Computed values

Sr8As3PBr4 (space group R-3m) by r2SCAN+rVV10 → distance to the next valence band 0.00 eV
X1-neodymium oxyorthosilicate by DFT (r2SCAN) → distance to the next valence band 0.00 eV
monoclinic BaHfH6 (space group P2/c) by DFT (r2SCAN) → distance to the next valence band 0.44 eV
monoclinic Na3Mg2SbS6 (space group C2/m) by DFT (r2SCAN) → distance to the next valence band 0.00 eV
tetragonal RbNaCdTe2 (space group I-4m2) by r2SCAN+rVV10 → distance to the next valence band 0.17 eV
NaBi(CO3)2 (space group C2/c) by DFT (r2SCAN) → distance to the next valence band 0.05 eV
monoclinic Sr2ZnTeO6 (space group C2/m) by DFT (r2SCAN) → distance to the next valence band 0.03 eV
orthorhombic Rb2NaAgBr4 (space group Imma) by r2SCAN+rVV10 → distance to the next valence band 0.03 eV